formula & space group & functional & result \\
\hline
rock-salt HgSe & - & r²SCAN & average QTAIM charge of Hg 0.45 e; average QTAIM charge of Se -0.45 e \\
monoclinic Au1 Br3 Cs6 I2 & C2/m & r2SCAN+rVV10 & average QTAIM charge of Cs 0.82 e; average QTAIM charge of Au -0.79 e; average QTAIM charge of I -0.80 e; average QTAIM charge of Br -0.84 e \\
Sc2(CO3)3 & I213 & r²SCAN & average QTAIM charge of Sc 2.19 e; average QTAIM charge of C 2.40 e; average QTAIM charge of O -1.29 e \\
BaSr3Mg & C2/m & r²SCAN & average QTAIM charge of Ba 0.16 e; average QTAIM charge of Sr 0.57 e; average QTAIM charge of Mg -1.74 e \\
tetragonal Ge4 Pd3 Si1 Sr2 & P-4m2 & r²SCAN & average QTAIM charge of Sr 1.40 e; average QTAIM charge of Pd -0.74 e; average QTAIM charge of Ge -0.11 e; average QTAIM charge of Si -0.13 e \\
orthorhombic Au3 La3 Mg2 Sn1 & Amm2 & r²SCAN & average QTAIM charge of La 1.45 e; average QTAIM charge of Mg 1.40 e; average QTAIM charge of Au -2.12 e; average QTAIM charge of Sn -0.78 e \\
monoclinic Cl12 Cu1 Mg5 & C2/m & r2SCAN+U+rVV10 & average QTAIM charge of Cu 1.04 e; average QTAIM charge of Mg 1.74 e; average QTAIM charge of Cl -0.81 e \\
orthorhombic H1 In1 O2 & Pnnm & r²SCAN & average QTAIM charge of In 1.98 e; average QTAIM charge of O -1.30 e; average QTAIM charge of H 0.63 e \\
tetragonal Co1 Ga1 Mn1 Zn1 & I-42m & r²SCAN & average QTAIM charge of Mn 0.46 e; average QTAIM charge of Co -0.28 e; average QTAIM charge of Zn -0.03 e; average QTAIM charge of Ga -0.15 e \\
triclinic ordered Cs0.5K0.5H2 & P1 & r²SCAN & average QTAIM charge of Cs 0.78 e; average QTAIM charge of K 0.81 e; average QTAIM charge of H -0.40 e \\
NbRuPd2 & P4/mmm & r²SCAN & average QTAIM charge of Nb 1.43 e; average QTAIM charge of Ru -0.38 e; average QTAIM charge of Pd -0.52 e \\
orthorhombic Ba1 Ni1 Si1 & Pnma & r²SCAN & average QTAIM charge of Ba 1.23 e; average QTAIM charge of Ni -0.70 e; average QTAIM charge of Si -0.53 e \\
orthorhombic Br3 Ca1 Rb1 & Pnma & r2SCAN+rVV10 & average QTAIM charge of Rb 0.86 e; average QTAIM charge of Ca 1.56 e; average QTAIM charge of Br -0.81 e \\
ScRh3B2 & P6/mmm & r²SCAN & average QTAIM charge of Sc 1.53 e; average QTAIM charge of Rh -0.50 e; average QTAIM charge of B -0.02 e \\
BaTeO3 & Pnma & r²SCAN & average QTAIM charge of Ba 1.65 e; average QTAIM charge of Te 2.21 e; average QTAIM charge of O -1.29 e \\
orthorhombic Au1 Ca2 Ge2 Si1 & Fmmm & r²SCAN & average QTAIM charge of Ca 1.43 e; average QTAIM charge of Au -1.27 e; average QTAIM charge of Ge -0.71 e; average QTAIM charge of Si -0.17 e \\